Relaxed structures from a DFT study of one impact of a neutral 75 eV Ar atom on bare W(110); incident along the normal, aimed at a point 0.1 Å from the middle of the widest gap between the top atoms, on a line that passes 1.57 Å from W at the top and 1.73 Å from W at the top

They can include metastable forms, forms that only their symmetry keeps from distorting, and reference structures, such as a clean host or a free molecule. Many lattices were held, and may come from another functional. Learned potentials proposed many of the starting structures, and made any amorphous part.

A slab after an impact (130 W atoms), relaxed in r2SCAN with the first 26 atoms held:
130
Lattice="8.5786 -10.7839 0 13.821 4.044 0 0 0 22.9" pbc="T T F"
W 10.008 -10.11 2
W 7.626 -8.762 2
W 12.868 -8.762 2
W 10.485 -7.414 2
W 15.727 -7.414 2
W 8.102 -6.066 2
W 13.345 -6.066 2
W 18.587 -6.066 2
W 5.719 -4.718 2
W 10.962 -4.718 2
W 16.204 -4.718 2
W 3.336 -3.37 2
W 8.579 -3.37 2
W 13.821 -3.37 2
W 19.064 -3.37 2
W 6.196 -2.022 2
W 11.438 -2.022 2
W 16.681 -2.022 2
W 3.813 -0.674 2
W 9.055 -0.674 2
W 14.298 -0.674 2
W 6.672 0.674 2
W 11.915 0.674 2
W 9.532 2.022 2
W 14.774 2.022 2
W 12.391 3.37 2
W 11.44 -9.433 4.148
W 9.055 -8.086 4.149
W 6.674 -6.738 4.144
W 11.914 -6.74 4.147
W 17.154 -6.745 4.149
W 9.535 -5.388 4.149
W 14.773 -5.393 4.148
W 20.017 -5.392 4.148
W 7.15 -4.044 4.148
W 17.634 -4.048 4.147
W 15.252 -2.698 4.149
W 2.379 -1.347 4.149
W 7.628 -1.35 4.149
W 18.106 -1.348 4.149
W 15.727 0.002 4.145
W 10.963 2.696 4.15
W 14.296 -8.091 4.15
W 12.391 -4.043 4.15
W 4.769 -2.696 4.151
W 10.01 -2.691 4.156
W 12.871 -1.345 4.153
W 0.003 0.002 4.152
W 5.24 -0.001 4.153
W 10.488 0.001 4.156
W 8.1 1.344 4.152
W 13.342 1.349 4.156
W 10.012 -10.104 6.39
W 7.627 -8.756 6.389
W 12.869 -8.756 6.388
W 10.487 -7.409 6.39
W 15.726 -7.419 6.389
W 8.101 -6.061 6.39
W 13.348 -6.068 6.393
W 18.588 -6.069 6.401
W 5.721 -4.727 6.388
W 10.961 -4.721 6.389
W 16.201 -4.722 6.384
W 3.33 -3.365 6.387
W 8.578 -3.367 6.397
W 13.818 -3.372 6.402
W 19.062 -3.375 6.39
W 6.197 -2.025 6.374
W 11.443 -2.028 6.397
W 16.678 -2.024 6.383
W 3.811 -0.665 6.383
W 9.064 -0.667 6.404
W 14.297 -0.683 6.39
W 6.675 0.674 6.39
W 11.913 0.67 6.407
W 9.529 2.029 6.394
W 14.771 2.02 6.405
W 12.387 3.373 6.393
W 8.581 -10.765 8.629
W 11.454 -9.424 8.637
W 9.062 -8.08 8.628
W 14.317 -8.1 8.65
W 6.672 -6.751 8.631
W 11.917 -6.727 8.637
W 17.158 -6.732 8.626
W 9.517 -5.379 8.647
W 14.78 -5.406 8.634
W 20.021 -5.394 8.622
W 12.386 -4.053 8.629
W 7.135 -4.042 8.635
W 17.626 -4.043 8.631
W 4.734 -2.715 8.594
W 10.014 -2.699 8.635
W 15.248 -2.716 8.625
W 18.102 -1.362 8.627
W 2.375 -1.335 8.635
W 7.612 -1.35 8.62
W 5.237 -0.004 8.636
W 10.541 0.019 8.619
W 15.719 -0.013 8.637
W 8.106 1.351 8.631
W 13.34 1.355 8.647
W 12.862 -1.326 8.663
W 10.98 2.675 8.656
W 3.383 -3.348 10.739
W 9.052 -0.686 10.75
W 14.375 -0.686 10.741
W 9.445 2.034 10.728
W 14.822 2.058 10.75
W 12.436 3.415 10.741
W 10.026 -10.061 10.784
W 7.66 -8.775 10.79
W 12.88 -8.748 10.799
W 10.501 -7.41 10.803
W 15.725 -7.434 10.794
W 8.09 -6.053 10.789
W 18.6 -6.072 10.778
W 13.339 -6.044 10.798
W 5.715 -4.75 10.782
W 10.926 -4.703 10.79
W 16.203 -4.728 10.788
W 13.82 -3.377 10.781
W 19.082 -3.414 10.773
W 11.421 -2.094 10.753
W 6.158 -2.042 10.815
W 16.676 -2.022 10.786
W 3.803 -0.637 10.805
W 8.542 -3.351 10.904
W 6.665 0.608 10.946
W 7.6 -1.3 12.629
